First-principles data

Within BLYP, the (0001) facet of hexagonal VSi2 (film thickness 6.3 Å) is found to have a net magnetic moment of 0.3 μB/atom.

The (100) facet of Co3Ag (No. 59) (film thickness 8.2 Å) was studied in LDA (VWN), where its net magnetic moment equals 1.3 μB/atom.